Simulation summary

An O atom (bonded to 2 Ga and 2 Zn; 3.95 Å from the defect) at an O vacancy holding two H (charge +2; as one H on metal and a hydroxyl; the missing O was bonded to 2 In and 2 Ga; nearest metals Ga at 1.9 Å, Ga at 2.4 Å, In at 2.5 Å, In at 3.0 Å and In at 3.4 Å) in amorphous indium gallium zinc oxide with an atomic ratio of In:Ga:Zn = 2:3:1 was studied in r²SCAN (remark: not checked against measurements; a learned potential made the glass; without the cell's charged background, about 0.2 eV higher per unit of positive charge; with the core hole its sign may differ), where its initial-state oxygen 1s core-electron binding energy minus its mean value in the film without defects equals 0.74 eV and its initial-state contribution to the O 1s binding energy shift, referenced to the same atom with no defect present equals 0.10 eV. Within r²SCAN, an O atom (bonded to 3 In and 1 Ga; 3.86 Å from the defect) at interstitial H (charge +1; as a hydroxyl; nearest metals Ga at 2.5 Å, In at 2.7 Å, Zn at 2.8 Å, Ga at 3.1 Å and In at 3.1 Å) in amorphous In-Ga-Zn oxide (In:Ga:Zn = 3:2:1) (remark: not checked against measurements; a learned potential made the glass; includes a lasting rearrangement of the glass; without the cell's charged background, about 0.2 eV higher per unit of positive charge; with the core hole its sign may differ) is found to have an initial-state oxygen 1s core-electron binding energy minus its mean value in the film without defects of -0.09 eV and an initial-state contribution to the O 1s binding energy shift, referenced to the same atom with no defect present of 0.03 eV. Within r²SCAN, an O atom (bonded to 1 In, 1 Ga and 1 Zn; 3.14 Å from the defect) at interstitial H (charge -1; as a hydroxyl; nearest metals Ga at 2.4 Å, Ga at 2.5 Å, In at 3.1 Å, Ga at 3.3 Å and Ga at 3.3 Å) in amorphous indium gallium zinc oxide with an atomic ratio of In:Ga:Zn = 1:2:1 (remark: not checked against measurements; a learned potential made the glass; metals trap two of the electrons, and in HSE06 such forms are almost never as stable as charge +1; includes a lasting rearrangement of the glass; without the cell's charged background, about 0.2 eV higher per unit of positive charge; with the core hole its sign may differ) is found to have an initial-state oxygen 1s core-electron binding energy minus its mean value in the film without defects of -0.57 eV and an initial-state contribution to the O 1s binding energy shift, referenced to the same atom with no defect present of -0.79 eV. An O atom (bonded to 2 Ga and 1 Zn; 2.72 Å from the defect) at interstitial H (charge -1; as a hydroxyl; nearest metals Ga at 2.4 Å, Zn at 2.5 Å, Zn at 2.6 Å, Zn at 2.6 Å and Ga at 2.7 Å) in amorphous oxide of Ga and Zn in the atomic ratio 2:1 was studied in r²SCAN (remark: not checked against measurements; a learned potential made the glass; metals trap two of the electrons; includes a lasting rearrangement of the glass; without the cell's charged background, about 0.2 eV higher per unit of positive charge; with the core hole its sign may differ), where its initial-state oxygen 1s core-electron binding energy minus its mean value in the film without defects equals -0.17 eV and its initial-state contribution to the O 1s binding energy shift, referenced to the same atom with no defect present equals -0.43 eV. Within r²SCAN, an O atom (bonded to 3 Ga; to 2 Ga without the defect; 3.25 Å from the defect) at interstitial H (charge +1; as a hydroxyl; nearest metals Ga at 2.4 Å, Zn at 2.5 Å, Ga at 3.0 Å, Ga at 3.1 Å and Ga at 3.2 Å) in amorphous Ga-Zn oxide (Ga:Zn = 5:1) (remark: not checked against measurements; a learned potential made the glass; without the cell's charged background, about 0.2 eV higher per unit of positive charge; with the core hole its sign may differ) is found to have an initial-state oxygen 1s core-electron binding energy minus its mean value in the film without defects of 0.50 eV and an initial-state contribution to the O 1s binding energy shift, referenced to the same atom with no defect present of 0.94 eV. Within r²SCAN, an O atom (bonded to 2 In, 1 Ga and 1 Zn; 3.95 Å from the defect) at an O vacancy with one H 2.5 Å away (charge -1; as H on metal; the missing O was bonded to 4 In; the metals nearest to the vacant site are In at 1.9 Å, In at 2.0 Å, In at 2.5 Å, In at 2.7 Å and Ga at 3.6 Å) in InGaZnO4 (amorphous, low density, 5.53 g/cm³) (remark: not checked against measurements; a learned potential made the glass; metals trap two of the electrons, and in HSE06 such forms are almost never as stable as charge +1; includes a lasting rearrangement of the glass; without the cell's charged background, about 0.2 eV higher per unit of positive charge; with the core hole its sign may differ) is found to have an initial-state oxygen 1s core-electron binding energy minus its mean value in the film without defects of 0.01 eV and an initial-state contribution to the O 1s binding energy shift, referenced to the same atom with no defect present of -0.03 eV. Within r²SCAN, an O atom (bonded to 2 In, 1 Ga and 1 Zn; 3.88 Å from the defect) at an O vacancy holding two H (charge 0; as two H on metals; the missing O was bonded to 3 Ga and 1 Zn; nearest metals Ga at 1.7 Å, Ga at 2.0 Å, Ga at 2.4 Å, Zn at 2.7 Å and Ga at 3.5 Å) in amorphous indium gallium zinc oxide with an atomic ratio of In:Ga:Zn = 1:4:1 (remark: not checked against measurements; a learned potential made the glass; with the core hole its sign may differ) is found to have an initial-state oxygen 1s core-electron binding energy minus its mean value in the film without defects of -0.18 eV and an initial-state contribution to the O 1s binding energy shift, referenced to the same atom with no defect present of -0.01 eV. Within r²SCAN, an O atom (bonded to 1 In and 2 Ga; 3.05 Å from the defect) at interstitial H (charge -1; as a hydroxyl; nearest metals Ga at 2.5 Å, In at 2.7 Å, In at 2.8 Å, In at 3.0 Å and In at 3.1 Å) in amorphous oxide of In and Ga in the atomic ratio 2:1 (remark: not checked against measurements; a learned potential made the glass; it may ionize in a larger cell; metals trap two of the electrons, and in HSE06 such forms are almost never as stable as charge +1; includes a lasting rearrangement of the glass; without the cell's charged background, about 0.2 eV higher per unit of positive charge; with the core hole its sign may differ) is found to have an initial-state oxygen 1s core-electron binding energy minus its mean value in the film without defects of -0.15 eV and an initial-state contribution to the O 1s binding energy shift, referenced to the same atom with no defect present of -0.41 eV. Within r²SCAN, an O atom (bonded to 1 In and 2 Zn; 3.80 Å from the defect) at interstitial H (charge +1; as a hydroxyl; nearest metals Zn at 2.4 Å, Zn at 2.4 Å, In at 2.6 Å, Ga at 2.7 Å and In at 2.9 Å) in amorphous indium gallium zinc oxide with an atomic ratio of In:Ga:Zn = 5:1:6 (remark: not checked against measurements; a learned potential made the glass; without the cell's charged background, about 0.2 eV higher per unit of positive charge; with the core hole its sign may differ) is found to have an initial-state oxygen 1s core-electron binding energy minus its mean value in the film without defects of -0.32 eV and an initial-state contribution to the O 1s binding energy shift, referenced to the same atom with no defect present of 0.22 eV. An O atom (bonded to 3 In and 1 Zn; 3.51 Å from the defect) at an O vacancy with one H 2.7 Å away (charge -1; as H on metal; the missing O was bonded to 3 In and 1 Zn; the metals nearest to the vacant site are In at 1.5 Å, In at 2.1 Å, Zn at 2.2 Å, In at 2.4 Å and In at 3.7 Å) in amorphous In-Zn oxide (In:Zn = 2:1) was studied in r²SCAN (remark: not checked against measurements; a learned potential made the glass; it may ionize in a larger cell; metals trap two of the electrons, and in HSE06 such forms are almost never as stable as charge +1; without the cell's charged background, about 0.2 eV higher per unit of positive charge; with the core hole its sign may differ), where its initial-state oxygen 1s core-electron binding energy minus its mean value in the film without defects equals 0.04 eV and its initial-state contribution to the O 1s binding energy shift, referenced to the same atom with no defect present equals -0.12 eV. An O atom (bonded to 2 Ga and 1 Zn; 3.54 Å from the defect) at interstitial H (charge -1; as a hydroxyl; nearest metals Zn at 2.4 Å, Zn at 2.4 Å, Zn at 2.7 Å, Zn at 2.9 Å and Ga at 3.3 Å) in amorphous Ga-Zn oxide (Ga:Zn = 1:2) was studied in r²SCAN (remark: not checked against measurements; a learned potential made the glass; metals trap two of the electrons, and in HSE06 such forms are almost never as stable as charge +1; includes a lasting rearrangement of the glass; without the cell's charged background, about 0.2 eV higher per unit of positive charge; with the core hole its sign may differ), where its initial-state oxygen 1s core-electron binding energy minus its mean value in the film without defects equals 0.11 eV and its initial-state contribution to the O 1s binding energy shift, referenced to the same atom with no defect present equals 0.15 eV. Within r²SCAN, an O atom (bonded to 4 Zn; 4.00 Å from the defect) at an O vacancy holding one H (charge +1; as H on metal; the missing O was bonded to 5 Zn; nearest metals Zn at 1.9 Å, Zn at 2.3 Å, Zn at 2.3 Å, Zn at 2.4 Å and Zn at 2.7 Å) in amorphous oxide of Ga and Zn in the atomic ratio 1:5 (remark: not checked against measurements; a learned potential made the glass; without the cell's charged background, about 0.2 eV higher per unit of positive charge; with the core hole its sign may differ) is found to have an initial-state oxygen 1s core-electron binding energy minus its mean value in the film without defects of -0.15 eV and an initial-state contribution to the O 1s binding energy shift, referenced to the same atom with no defect present of -0.04 eV. An O atom (bonded to 2 In and 1 Ga; 3.32 Å from the defect) at an O vacancy (charge 0; the missing O was bonded to 3 In and 1 Zn; nearest metals In at 2.0 Å, In at 2.1 Å, Zn at 2.5 Å, In at 2.7 Å and Zn at 2.9 Å) in amorphous indium gallium zinc oxide with an atomic ratio of In:Ga:Zn = 3:1:1 was studied in r²SCAN (remark: not checked against measurements; a learned potential made the glass; it may ionize in a larger cell; with the core hole its sign may differ), where its initial-state oxygen 1s core-electron binding energy minus its mean value in the film without defects equals -0.09 eV and its initial-state contribution to the O 1s binding energy shift, referenced to the same atom with no defect present equals -0.06 eV. An O atom (bonded to 2 Ga and 1 Zn; 3.20 Å from the defect) at an O vacancy (charge 0; the missing O was bonded to 1 Ga and 3 Zn; nearest metals Zn at 1.6 Å, Zn at 1.6 Å, Zn at 1.9 Å, Ga at 2.2 Å and Ga at 3.2 Å) in amorphous oxide of Ga and Zn in the atomic ratio 1:1 was studied in r²SCAN (remark: not checked against measurements; a learned potential made the glass; with the core hole its sign may differ), where its initial-state oxygen 1s core-electron binding energy minus its mean value in the film without defects equals 0.23 eV and its initial-state contribution to the O 1s binding energy shift, referenced to the same atom with no defect present equals 0.04 eV. An O atom (neighbours In at 2.09 Å (which has 5 O), In at 2.11 Å (6 O), In at 2.17 Å (6 O), In at 2.40 Å (7 O); 3.95 Å from the defect) at interstitial H (charge -1; as H on metal; nearest metals In at 1.8 Å, In at 1.9 Å, Zn at 2.2 Å, Zn at 3.5 Å and In at 3.5 Å) in amorphous oxide of In and Zn in the atomic ratio 5:1 was studied in r²SCAN (remark: not checked against measurements; a learned potential made the glass; usually not the lowest form at this charge; without the cell's charged background, about 0.2 eV higher per unit of positive charge; with the core hole its sign may differ), where its initial-state oxygen 1s core-electron binding energy minus its mean value in the film without defects equals -0.57 eV and its initial-state contribution to the O 1s binding energy shift, referenced to the same atom with no defect present equals -0.37 eV.